Calculated properties

[r2SCAN+rVV10] Mo (110), bare, inhibitor layer of ethanethiol (bound by EtSH → C2H5S* + ½ H2), lateral cell area 1.54 nm², 0.7 molecules per square nanometre: work function (WF) = 4.21 eV
[TASK] near-interface O vacancy in HfSiO4/Si(001), 5.7 Å deep in a-HfSiO4 on the lower Si(001) face, interface 2, 2 Si neighbours (remark: one site in one model; one charge is only metastable; the same calculation in HSE06 missed its lab check): defect level (+1/0) above EV of silicon = -0.99 eV
[r2SCAN-D4//ωB97X-D3(BJ)] gaseous IrCl2(NH2), name: amidodichloroiridium: triplet energy relative to the singlet (without ZPE) = 0.30 eV
[r2SCAN on r2SCAN+rVV10 geometries] bare (0001)-oriented ruthenium surface, O atom (in O2Ru; bonded to Ru, and to Ru of the surface) of reacted RuO4 (split into O2Ru (on Ru) and 2 × O (on Ru)), adsorbed at an areal density of 0.99/nm² (remark: other products may be lower): net Bader charge of the oxygen atom in the ground state = -0.80 e, q_Bader(O) with the core hole (hole charge included) = -0.61 e, gain in QTAIM electron population of the adsorbate due to the core hole (exaggerates the charge transfer) = 0.88